Computed values

Crystal  Space group  Theory  Magnetization M [μB/atom]
hexagonal Be3Mn2Si  P6_3/mmc  GGA-PBE  0.58
Ca11La7Os2  Amm2  r²SCAN  0.00